formula	symmetry	functional	electron effective mass [m₀]
TaTe2H	R3m	optB88-vdW	0.47